First-principles data

Compound  System  Functional  Remark  Result
otherwise bare Si(001) 2×1 surface whose outermost layer is Ge  reaction C3H7* → H* + C3H6(g) (β-hydride elimination; the group's β H atom goes to a surface Ge atom that is two bonds from its site) at the two atoms of one dimer (Ge-C3H7 and Ge-H), 2.36 nm² supercell  transition-state theory on RPBE//r2SCAN+rVV10  not checked against measurements; a spin crossing wasn't calculated; a state with two lone dangling bonds may have a lower, spin-polarized form  lg(k/s⁻¹) for passage through the transition state at 400 °C 2.2; lg(k/s⁻¹) for passage through the transition state at 600 °C 4.6; lg(k/s⁻¹) for passage through the transition state at 800 °C 6.2; lg(k/s⁻¹) for passage through the transition state at 1000 °C 7.3
GaN(0001) surface with hydrogen adatoms  reaction B(C2H5)3(g) + H* → B(C2H5)2* + C2H6(g) (exchange with a surface group; the molecule's C atom bonds to the surface group's H atom, and the rest of the molecule stays on the surface) at a surface Ga atom, θ(H) = 3/4, in-plane cell area 1.05 nm²  transition-state theory on ωB97M-V//r2SCAN+rVV10  not checked against measurements; a lower path may exist  log10 of the rate constant in s⁻¹ from the adsorbed state at 700 °C 2.3; log10 of the rate constant in s⁻¹ from the adsorbed state at 900 °C 4.0; log10 of the rate constant in s⁻¹ from the adsorbed state at 1100 °C 5.2